Within DFT (LDA), Ti5NiBSi2 (space group Amm2) (+2% biaxial strain in the (001) plane, other dimensions held) is found to have a density of states within about 0.2 eV of the Fermi level of 0.973 states/eV per atom.

tetragonal AlCd<sub>3</sub> (space group P4/mmm) was studied in PBE+SOC, where its density of states within about 0.2 eV of the Fermi level equals 0.338 states/eV per atom.

Within DFT (PBE), rhombohedral NiCoW<sub>4</sub> (space group R-3m) (at 9 gigapascals) is found to have a density of states within about 0.2 eV of the Fermi level of 1.043 states/eV per atom, a spin polarisation near the Fermi level of -5.53 % and a largest spin moment on one atom of 0.578 μB.

ThPd2Si2 (space group I4/mmm) (+2.4% biaxial strain in the (001) plane, other dimensions held) was studied in DFT (r2SCAN), where its density of states within about 0.2 eV of the Fermi level equals 0.424 states/eV per atom, its energy relative to the unstrained cell equals 19.15 meV/atom and its mean in-plane stress, positive in tension equals 6.796 GPa.

Within PW91, monoclinic PtVTi<sub>2</sub>Si<sub>4</sub> (space group Pm) (at 4 gigapascals) is found to have a density of states within about 0.2 eV of the Fermi level of 0.495 states/eV per atom.

Within DFT (PBEsol), rhombohedral ZnAg<sub>3</sub> (space group R-3m) is found to have a density of states within about 0.2 eV of the Fermi level of 0.251 states/eV per atom, a mean Fermi velocity of 11.96 10⁵ m/s, a shear modulus (Hill average) of 34.57 GPa, a Young's modulus (Hill average) of 94.32 GPa, an elastic constant C11 of 180.0 GPa and an elastic constant C12 of 89.39 GPa.

Within DFT (PBE), hexagonal CuAu<sub>2</sub> (space group P6<sub>3</sub>/mmc) is found to have a density of states within about 0.2 eV of the Fermi level of 0.284 states/eV per atom.

tetragonal NiTiSi<sub>2</sub> (space group P4/mmm) was studied in DFT (PBE), where its density of states within about 0.2 eV of the Fermi level equals 0.472 states/eV per atom and its mean Fermi velocity equals 4.344 10⁵ m/s.